- alpha-trisilicon tetranitride (space group P31c), V_N, site 2a at 0 0 0.29: HSE06 emission width at 300 K (hole capture at charge -1) 0.69 eV
- ordered Sc₀.₁₂₅Al₀.₈₇₅N (space group Cm), Mg_Al, site 2a at 0.51 0 0.01: HSE06 (remark: further charges may be stable) emission width at 300 K (electron capture at charge 0) 0.58 eV
- BiTeO₄ (space group C2), V_Te, site 4c at 0.23 0.63 0.64: r2SCAN with HSE06 band edges (remark: further charges may be stable) emission width at 300 K (hole capture at charge -2) 0.62 eV
- MgSe2O5 (space group Pbcn), Cu on Mg's site: r2SCAN with HSE06 band edges (remark: further charges may be stable) emission width at 300 K (hole capture at charge -1) 0.54 eV
- wurtzite AlN (space group P63mc), Ta on Al's site: r2SCAN with HSE06 band edges emission width at 300 K (hole capture at charge +1) 0.65 eV
- ordered Cd₀.₅Zn₀.₅Se (space group P3m1), F_Se, site 1b at 1/3 2/3 0.85: r2SCAN+rVV10 with HSE06 band edges emission width at 300 K (hole capture at charge -1) 0.40 eV
- MgZnSeS (space group R3m), Mg vacancy: r2SCAN with HSE06 band edges emission width at 300 K (electron capture at charge -1) 0.42 eV
- α-ZnP2O6 (space group C2/c), Cl on O's site, site 8f at 0.15 0.26 0.19: r2SCAN with HSE06 band edges emission width at 300 K (hole capture at charge -1) 0.82 eV